1. Ba2HfSe4 [I4/mmm, tetragonal]: HSE06 calculated VBM–CBM gap 1.16 eV
2. MnGaMoO6 [P4_2nm, tetragonal]: r2SCAN+U shortest Mn–O distance 1.90 angstrom, shortest Mo–O distance 1.94 angstrom, shortest Ga–O distance 1.96 angstrom